formula; system; method; remark; lowest segregation energy relative to the same kind of site in bulk MoSi₂ (negative if bound) [eV]
C11b MoSi₂ (112)[11̄0] symmetric tilt GB with Mn on Mo sites; areal solute density 1.22 atoms/nm²; DFT (r2SCAN); not checked against measurements; -0.23